First-principles data

trigonal Rh3Zn2Bi (P-3m1, No. 164) / DFT-PBEsol / DOS within ~0.2 eV of E_F: 0.513 states/eV per atom
BaCa2Sn (Cmcm) / DFT-HSE06 / bulk elastic modulus: 23 GPa
tetragonal CuZnHgBSe4 (I-4, No. 82), +0.5% uniaxial strain along [100] / DFT-HSE06 / V/N: 21.1 Å^3/atom
orthorhombic IrAuCu4 (Pmmm, No. 47) / PET-OMat-S (machine-learned potential) / softest optical mode frequency at q = 0 (negative if unstable): 45.96 cm^-1
IrAgCu2 (P2/m) / DFT-PBEsol / ΔE_f: 0.24 eV per atom
Sc2Pd4ZnIn (C2) / BEEF-vdW (remark: doubtful: it includes the strain energy of another functional's geometry) / ΔE vs. R-3m order: -1.408 meV per atom
hexagonal Ti3Co2Al3 (P-62m, No. 189) / DFT-HSE06 / V/N: 14.3 Å^3/atom
rhombohedral In2Ga5P5Sb2 (R3m, No. 160) / SevenNet-0 (machine-learned potential) / c44: 17.19 GPa / ν_VRH: 0.324 / hardness (Vickers, empirical estimate): 3.207 GPa / longitudinal wave velocity of the polycrystalline aggregate: 4.182 km s⁻¹ / isotropic aggregate V_S: 2.134 km s⁻¹ / Debye temperature from elastic constants: 244.0 K